Crystal; Space group; Case; Method; Remark; Result
pentatitanium trisilicide; P6₃/mcm; V_Ti–Br complex, most stable of the nonequivalent Ti vacancy sites, Br with 5 Ti and 3 Si neighbors, including vacancy formation, Br uptake from HBr with H₂ evolution, Ti chemical potential set by pure Ti; DFT (r2SCAN); not checked against measurements; "solution energy (without zero-point energy) 2.82 eV; solution energy (with zero-point energy) 2.82 eV"
Zr_i in a-SiCN:H ([H] = 39 at.%); -; charge state q = +1, electron chemical potential at midgap, average over the cells' most stable sites; DFT (r2SCAN); "not checked against measurements; the glass is a bond-switching model"; "solution energy (against bulk Zr) 0.86 eV; solution energy (against a free Zr atom) -4.81 eV"
tantalum nitride (Ta₄N₅); I4/m; Cr-for-Ta substitution, chemical potentials bounded by the elemental phases or spontaneous vacancy formation, competing compounds not considered; optB86b-vdW on r2SCAN geometries; not checked against measurements; "solution energy (Ta-rich, Cr from bulk Cr) 1.87 eV; solution energy (N-rich, Cr from bulk Cr) -0.69 eV"
TiN; Fm-3m; interstitial Cd; DFT (r2SCAN); "not checked against measurements; it pushes an atom of Ti off its site"; solution energy (against bulk Cd) 14.32 eV